Compound; Symmetry; Case; Method; Vacuum work function [eV]; expt.
TiPdSi2; No. 31; (100) surface plane, 5.9 Å film; WC; 4.6; -
face-centered cubic Ag; -; (001) surface plane, 12.2 Å film; rVV10; 4.5; work function 4.64 eV (fcc, single crystal, (001) face)
Hf2VRh; No. 123; (110) surface plane, 6.8 Å film; r²SCAN; 4.4; -
FeNiB2; No. 38; (010) surface plane, 8.6 Å film; GGA-PBEsol; 4.8; -